Simulation summary

Task: estimate the r²SCAN-D4/SMD//B3LYP-D4 with 12 explicit outer waters result for the ionization equilibrium [PbCl(H2O)3]⁺ ⇌ H⁺ + [PbCl(OH)(H2O)2] in aqueous media (remark: the same calculation in ωB97M-V/SMD missed its lab check; the method's mean absolute error on like measurements is 2.6 log units).
Answer: acid dissociation constant (pKa) at 25 °C 7.6

Q: What does RPBE on rescaled r²SCAN geometries give for a freestanding NW (wire axis ∥ [111], D = 0.85 nm) of NiAl (nickel monoaluminide) [Pm-3m] (24 atoms/cell, cell formula Al12Ni12) (remark: this method missed its lab check on elements' work functions)?
A: The electron work function is 4.45 eV.

Q: What does RPBE give for a single Co adatom on two layers of pseudomorphic Co on Cu(111) (remark: not checked against measurements; the added element's arrangement is assumed)?
A: The Ed (hopping, easiest direction) is 0.100 eV.

Task: estimate the LC-ωPBE-D3(BJ)/SMD//B3LYP-D4 result for the Br2-induced oxidation in water of the Ga–P linkage in a GaCl2(H2O)–PH2 cluster representing GaP (explicit solvation by 3 extra waters, 1 molar etchant, oxidation in more than one elementary step) (remark: this method missed its lab check; the metal has fewer neighbors than in many solids, so may react far more easily than its film; the metal may hold too few waters; ωB97M-V's barriers on metals are below measured ones).
Answer: Gibbs free energy barrier at 25 °C (largest rise from the reactants or any preceding minimum) 38.1 kJ mol⁻¹ and log10 of the pseudo-first-order Eyring rate constant per bond in s⁻¹ at 25 °C and 1 mol/L etchant 6.1

Q: What does LAK on r²SCAN geometries give for an O atom (bonded to 2 In and 1 Ga; 2.71 Å from the defect) at an O vacancy holding one H (charge -1; as H on metal; the missing O was bonded to 2 In and 1 Zn; nearest metals Zn at 1.4 Å, Ga at 1.5 Å, In at 2.4 Å, Zn at 2.9 Å and Zn at 3.5 Å) in a-InGaZnO4 model prepared by cooling at 3 K/ps (remark: such values missed their lab check; a learned potential made the glass; metals trap two of the electrons, and in HSE06 such forms are almost never as stable as charge +1)?
A: The ¹⁷O quadrupole coupling constant (C_Q) is 5.39 MHz.

Q: What does RPBE give for atomic H/RuO2(110), clean surface (coverage of 0.85 × 10¹⁴ cm⁻²) (remark: the slab's magnetism is unchecked)?
A: The shortest bond length between an H atom of the adsorbate and an O atom of the surface is 0.97 Å.

Task: estimate the B2GP-PLYP-D3(BJ)//ωB97X-D3(BJ) result for the gas-phase dissociative electron attachment e⁻ + SbMe2(NCO) → SbMe(NCO) + CH3⁻ (remark: not checked against measurements).
Answer: thermodynamic threshold energy at 0 K 2.52 eV

Task: estimate the r²SCAN+rVV10 result for EtOH adsorbed on bare InP(110) (adsorbed as the whole molecule, 0.68 per square nanometre).
Answer: total Bader charge summed over the adsorbate atoms, net of nuclear charge 0.01 e and VL shift upon adsorption -0.49 eV

Task: estimate the PBEsol ΔSCF on r²SCAN geometries result for As on Si's site in 4H-SiC [P63mc] (4H polytype, charge +1, on the Si site with 4 C at 1.88 to 1.89 Å, atom: Si with 4 C at 1.87 to 1.90 Å, 3.1 Å from the defect) (remark: such values missed their lab check; the frozen core may make Si's shifts 10 to 20% too large).
Answer: Si 2p core-level shift relative to the same site in the perfect crystal 0.44 eV and ΔEB(Si 2p) relative to the perfect-crystal Si site average 0.42 eV

Task: estimate the scalar-relativistic r²SCAN result for an isolated pair of neutral Ne and Cl atoms (lowest electronic state found).
Answer: ΔE from the lowest to the next-lowest electronic configuration found at R = 0.4 Å 0.02 eV, ΔE from the lowest to the next-lowest electronic configuration found at R = 0.45 Å 0.71 eV, ΔE from the lowest to the next-lowest electronic configuration found at R = 2 Å 0.99 eV, ΔE from the lowest to the next-lowest electronic configuration found at R = 2.2 Å 0.53 eV, ΔE from the lowest to the next-lowest electronic configuration found at R = 2.4 Å 0.28 eV and ΔE from the lowest to the next-lowest electronic configuration found at R = 2.6 Å 0.14 eV

Task: estimate the optB88-vdW//PBE0-D3(BJ) result for the gas-phase reaction CH3CHO → CH3 + HCO.
Answer: ΔrH(298 K) 340.8 kJ mol⁻¹

Q: What does DFT-PBEsol give for the band of the C-H stretch of CH3 bonded to Si (one mode per cell) at the reacting site after the step SiMe3(NMe2) → SiMe3* + NMe2* on clean α-Al2O3(0001) surface (1.4 nm² supercell) (remark: such values missed their lab check in r2SCAN+rVV10; the product may have lower forms)?
A: The harmonic vibrational frequency is 3044 1/cm.

Q: What does DFT-HSE06 give for the (C(O)–P(Si)) defect complex in quartz (silicon(IV) oxide) [P3_221] (charge +1, spin 1, about C1 symmetry, nucleus: Si with 3 O at 1.60 to 1.61 Å and 1 C at 1.82 Å, 1.82 Å from the atom with the most spin) (remark: the isotropic part lacks core polarization)?
A: The weakest principal silicon-29 hyperfine coupling is 27.3 MHz, the ²⁹Si principal hyperfine coupling constant (intermediate in magnitude) is 29.4 MHz and the largest-magnitude principal value of the ²⁹Si hyperfine tensor is 32.4 MHz.

Task: estimate the one-shot HSE06 on r²SCAN+rVV10 orbitals and geometries result for a free-standing (110) film of 3 cation layers cut from monoclinic (P21/c) HfO2 (bare) (remark: this method missed its lab check; it may have no barrier to the lower form; only metastable; the k-mesh can miss a band edge).
Answer: bulk-referenced ionization potential on the side with the higher vacuum level 6.86 eV and ionisation potential from the bulk valence band maximum at the lower-vacuum-level face 6.75 eV

Q: What does B2GP-PLYP-D3(BJ)//ωB97X-D3(BJ) give for the gas-phase dissociative electron attachment e⁻ + Mo(CO)2(NO) → Mo(CO)2⁻ + NO (remark: not checked against measurements; spin-contaminated)?
A: The thermodynamic threshold energy at 0 K is 1.23 eV.

Task: estimate the r²SCAN on r²SCAN+rVV10 geometries result for the reaction Si-CH3 + H2 → Si-H + CH4 of one molecule with one Si-CH3 bond in Si27C18O45H54 model of porous organosilicate glass (SiCOH) with two methyls for every three silicon atoms (attack at the Si of one SiO3C1 unit, 1.84 Å bond taken as typical, leaving C attached to 3 H and 1 Si at 111°, 111° and 112° to this bond) (remark: barely checked against measurements; the glass is a bond-switching model; other bonds change too; probably about 0.2 eV too low, to judge by coupled cluster on molecules).
Answer: ΔE‡ (relative to the separated gas molecule and glass) 3.00 eV and Ea (from the molecule's lowest state next to the bond) 3.00 eV